Task: estimate the HSE06@PBE result for an atomically thin sheet of PbBr$_{2}$ (Cmce) (number of layers: 1).
Answer: E$_{vac}$ − E$_{CBM}$ 3.95 eV

Task: estimate the DFT (LDA) result for WMo$_{2}$ (P$\bar{3}$m1).
Answer: D(E) averaged from about 0.2 eV below to about 0.2 eV above E$_{F}$ 0.558 states/eV per atom and average v$_{F}$ 7.670 10⁵ m/s